Crystal  Symmetry  System  Method  Remark  Result
Zr2SnPtSe8  P3m1  +3% biaxial strain parallel to (0001)  HSE06+D3(BJ)  -  calculated energy band gap 0.2 eV
TiSe2  Pbcn  -  GFN1-xTB (tight binding)  doubtful: it relaxed to a cell whose proportions differ from the given one's by over 8%; without LO-TO splitting  highest optical phonon frequency at Γ 260 cm⁻¹
Sn5S2SeTe2  C2/m  -  DFT (PBEsol)  -  formation energy from the elements -0.4 eV atom⁻¹
BaSn2Te3  P-3m1  -  GLLB-SC  -  electron band mass 0.21 m_e
InGa3P3As  R3m  -  GFN1-xTB (tight binding)  -  lowest q = 0 optical phonon frequency ν_opt (minus sign if imaginary) 34.34 cm⁻¹
Ta2PtGa3  R-3m  -  optB88-vdW  -  N(E) within ~0.2 eV of EF 0.394 states/eV per atom
La4Au2O  I4/mmm  -  DFT (PBEsol)  -  calculated energy band gap 0.0 eV
Mo3N2  R-3m  -  SevenNet-0 (machine-learned potential)  -  volume per atom 11 A^3/atom